{"compound": "non-crystalline SiO₂ with 4.1 surface OH groups per square nanometer", "system": "HfCl4 adsorbed on a full inhibitor layer of dichlorodimethylsilane (bound by SiMe2Cl2 + H* → SiC2H6Cl* + HCl; 2.8 per nm²), 1.45 nm² cell", "method": "optB88-vdW//r2SCAN+rVV10", "remark": "not checked against measurements; one patch of a glass that a learned potential made; the slab has a lower form", "E_ads of the molecule (negative = bound) [eV]": -0.60}
{"compound": "non-crystalline Si₃N₄ with 4.3 surface NH₂ and 4.3 surface NH per square nanometer", "system": "tetrakis(dimethylamido)hafnium adsorbed on a full inhibitor layer of butylamine (bound by BuNH2 → C4H11N*; 1.7 per nm²), 1.16 nm² cell", "method": "HSE06-D3(BJ)//r2SCAN+rVV10", "remark": "not checked against measurements; one patch of a glass that a learned potential made; the reference layer relaxed to a lower form; the slab has a lower form", "E_ads of the molecule (negative = bound) [eV]": -1.21}
{"compound": "non-crystalline TiO₂ with 4.1 surface OH groups per square nanometer", "system": "bis(tert-butylimido)bis(dimethylamido)molybdenum adsorbed, 1.46 nm² cell", "method": "optB88-vdW//r2SCAN+rVV10", "remark": "not checked against measurements; one patch of a glass that a learned potential made", "E_ads of the molecule (negative = bound) [eV]": -1.82}
{"compound": "hydroxylated ZrO₂(1̄11) in the monoclinic phase, with 4.5 bridging OH/nm²", "system": "bis(acetylacetonato)dioxomolybdenum adsorbed, 1.33 nm² cell", "method": "optB88-vdW//r2SCAN+rVV10", "remark": "not checked against measurements; includes a rearrangement of the surface", "E_ads of the molecule (negative = bound) [eV]": -2.02}
{"compound": "amorphous Al2O3 with 7.2 OH per nm²", "system": "MoO2Cl2 adsorbed on a full inhibitor layer of ethanol (bound by EtOH + OH* → C2H5O* + H2O; 5.4 per nm²), less one molecule per cell,, 1.11 nm² cell", "method": "HSE06-D3(BJ)//r2SCAN+rVV10", "remark": "not checked against measurements; one patch of a glass that a learned potential made; the slab has a lower form", "E_ads of the molecule (negative = bound) [eV]": -0.94}
{"compound": "non-crystalline HfO₂ with 6.7 surface OH groups per square nanometer", "system": "tetrakis(dimethylamido)hafnium adsorbed on a full inhibitor layer of trichloro(propyl)silane (bound by Si(nPr)Cl3 + H* → SiC3H7Cl2* + HCl; 2.5 per nm²), 1.19 nm² cell", "method": "rev-vdW-DF2//r2SCAN+rVV10", "remark": "not checked against measurements; one patch of a glass that a learned potential made", "E_ads of the molecule (negative = bound) [eV]": -0.76}
{"compound": "bare Cu(111)", "system": "bis(ethylcyclopentadienyl)ruthenium adsorbed on a full inhibitor layer of pyrrole (bound by pyrrole → C4H4N* + ½ H2; 4.0 per nm²), less one molecule per cell,, 1.48 nm² cell", "method": "rev-vdW-DF2//r2SCAN+rVV10", "remark": "not checked against measurements", "E_ads of the molecule (negative = bound) [eV]": -0.96}
{"compound": "pristine TiN(100)", "system": "HfCl4 adsorbed on a full inhibitor layer of aniline (bound by aniline → C6H6N* + ½ H2; 4.5 per nm²), 1.78 nm² cell", "method": "optB88-vdW//r2SCAN+rVV10", "remark": "not checked against measurements", "E_ads of the molecule (negative = bound) [eV]": -0.43}
{"compound": "non-crystalline Ta₂O₅ with 4.7 surface OH groups per square nanometer", "system": "pyridine adsorbed, 1.27 nm² cell", "method": "ωB97M-V//r2SCAN+rVV10", "remark": "not checked against measurements; one patch of a glass that a learned potential made; the slab has a lower form", "E_ads of the molecule (negative = bound) [eV]": -1.52}
{"compound": "bare Ru(0001)", "system": "(1-ethyl-1,4-cyclohexadiene)(ethylbenzene)ruthenium adsorbed on a full inhibitor layer of trimethoxy(propyl)silane (bound by Si(nPr)(OMe)3 → SiC6H15O3* + ½ H2; 1.9 per nm²), 1.57 nm² cell", "method": "optB88-vdW//r2SCAN+rVV10", "remark": "not checked against measurements", "E_ads of the molecule (negative = bound) [eV]": -1.06}
{"compound": "clean W(110) surface", "system": "ZrCl4 adsorbed, 1.13 nm² cell", "method": "optB88-vdW//r2SCAN+rVV10", "remark": "not checked against measurements; the adsorbed molecule has a nearly broken bond", "E_ads of the molecule (negative = bound) [eV]": -2.90}